Compound, Space group, Case, Functional, Density of states within about 0.2 eV of the Fermi energy [states/eV per atom]
Co2AuCuSn4(10-10) surface, P-3m1, 7.0 Å thick, DFT (PBEsol), 0.650